Calculated properties

thiophene adsorbed on bare C54-TiSi2(001), molecular adsorption, coverage 0.64 nm⁻² by optB88-vdW (remark: the thin slab distorts; the surface is metastable, as it has a lower form) => shortest interfacial S-Ti bond, adsorbate S to substrate Ti 2.66 angstrom
PhSH adsorbed on bare TiN(100), molecular adsorption, coverage 0.86 nm⁻² by vdW-DF2 => shortest interfacial S-Ti bond, adsorbate S to substrate Ti 2.85 angstrom